Tetrakis(dimethylamido)zirconium adsorbed on a full inhibitor layer of bis(dimethylamino)dimethylsilane (bound by SiMe2(NMe2)2 + H* → SiC4H12N* + C2H7N; 2.3 per nm²), less one molecule per cell, on hydroxylated ZrO2(-111) in the monoclinic phase, with 4.5 bridging OH/nm² (1.33 nm² cell) was studied in transition-state theory on rev-vdW-DF2//r²SCAN+rVV10 (remark: not checked against measurements; with estimated vibrations), where its molecular desorption activation energy from the local Arrhenius slope at 250 °C equals 1.47 eV, its lg(k_des/s⁻¹), molecular desorption, T = 150 °C equals 7.7 and its lg(k_des/s⁻¹), molecular desorption, T = 250 °C equals 11.1. The reaction O-Zr(NMe2)3* + H2O → O-Zr(NMe2)2(OH)* + HNMe2 (co-reactant's ligand exchange; following O-H* + Zr(NMe2)4 → O-Zr(NMe2)3* + HNMe2; the grafted Zr is bonded to one O and one OH of the surface) on silanol-terminated SiO2(101) in the α-cristobalite structure, α_OH = 4.9 OH/nm² (single silanols only) (1.63 nm² cell) was studied in r²SCAN+rVV10 (remark: other bonds change too; the starting surface has a lower form), where its zero-point contribution to the forward activation energy, from the start of the path equals -0.10 eV, its zero-point vibrational energy (ZPVE) correction to the TS energy, relative to the separated reactants equals 0.04 eV and its ΔZPE of reaction (separated reactants → separated products) equals 0.07 eV. Within PBEsol on HSE06 geometries, As at the Si position (As_Si) in β-silicon nitride in P63/m (charge -2, spin 1/2, about C1 symmetry, nucleus: As with 2 N at 1.88 to 1.91 Å, part of the defect and with the most spin) (remark: this charge is never the stable one; the sign means little, as η is near 1) is found to have a ⁷⁵As nuclear quadrupole coupling constant of 160 MHz. Within HSE06 on r²SCAN geometries, an O atom (bonded to 2 Ga and 1 Zn at 1.83 to 1.89 Å) in amorphous InGaZnO4 with a low mass density of 5.24 g cm⁻³ (defect-free, quenched sample 4) (remark: such values missed their lab check; a learned potential made the glass) is found to have a C_Q (e²qQ/h) of ¹⁷O of 4.90 MHz. Within optB88-vdW//rev-vdW-DF2, the surface reaction Al(CH3)2Cl2* + TiCl3* → Ti(CH3)Cl3* + Al(CH3)Cl2* on the Al-terminated γ-TiAl(110) surface (remark: the same calculation in rev-vdW-DF2 missed its lab check; the saddle is only one stage's, and another may be higher; DFT didn't follow the whole path; the saddle is mainly another motion than the bond's breaking) is found to have an activation energy E_a (reference: reactants adsorbed separately) of 0.69 eV. Within ωB97X-D3(BJ), gaseous CClBrI2⁺ (doublet, rearranged, cation of: bromochlorodiiodomethane) is found to have a C-Cl internuclear distance of 1.715 Å, a C-Br internuclear distance of 1.885 Å and a minimum internuclear distance r_min(C–I) of 2.143 Å. Within scalar-relativistic ωB97M-V, an isolated pair of neutral Se and Lu atoms (lowest electronic state found, classical scattering by the repulsive part of the potential, by centre-of-mass energy) (remark: not checked against measurements) is found to have a diffusion cross-section Q⁽¹⁾ at E = 100 eV of 4.77 Å², a diffusion cross-section Q⁽¹⁾ at E = 300 eV of 3.03 Å², a diffusion cross-section Q⁽¹⁾ at E = 1000 eV of 1.70 Å² and a diffusion cross-section Q⁽¹⁾ at E = 3000 eV of 0.951 Å². Within transition-state theory on rev-vdW-DF2//r²SCAN+rVV10, Hf(NO3)4 adsorbed on a full inhibitor layer of acetylacetone (enol) (bound by Hacac → C5H7O2* + ½ H2; 2.5 per nm²) on clean Ru(0001) surface (1.57 nm² cell) (remark: not checked against measurements; it binds more strongly between the inhibitors; the adsorbed precursor is ionized, so this holds only at about one per cell; with estimated vibrations) is found to have a molecular desorption activation energy from the local Arrhenius slope at 250 °C of 0.78 eV, a lg(k_des/s⁻¹), molecular desorption, T = 150 °C of 8.3, a lg(k_des/s⁻¹), molecular desorption, T = 250 °C of 10.1 and a lg(k_des/s⁻¹), molecular desorption, T = 350 °C of 11.3. Within PBEsol ΔSCF on r²SCAN+rVV10 geometries, a Cl atom (bonded to Al, and to Cu of the surface) of intact adsorbed AlMe2Cl on clean Cu(111) surface (coverage 1.14 per nm²) (remark: its lab check passed, but had no case like this) is found to have an E_B(Cl 2p3/2) (E_F = 0, calibrated to one experimental line) of 198.49 eV. Within dielectric-dependent range-separated hybrid r²SCAN, free-standing puckered GeS ML with In at one Ge site is found to have an upper end of the range of stable charges of 1 e and a minimum stable defect charge q_min of -1 e. A substitutional Mn impurity in diamond (C) (charge state -1, free-carrier scattering neglected, defect concentration 1 × 10²⁰ cm⁻³) was studied in r²SCAN + T-matrix and Boltzmann transport (remark: this method missed its lab check on dopants that give free carriers), where its lattice contribution to the thermal conductivity at 200 K equals 1070 W/m·K, its lattice contribution to the thermal conductivity at 400 K equals 511 W/m·K and its lattice contribution to the thermal conductivity at 600 K equals 432 W/m·K. Within PBE0-D3(BJ)/SMD//B3LYP-D4 with 12 explicit outer waters, aqueous dissociation ([Ce(C2H3O2)(H2O)7]^2+ = [Ce(C2H3O2)(OH)(H2O)5]^+ + H2O + H^+) (ligand, in any protonation state: acetate) (remark: the same calculation in ωB97M-V/SMD missed its lab check; the method's mean absolute error on like measurements is 2.2 log units) is found to have a pKa value at 25 °C of 3.4.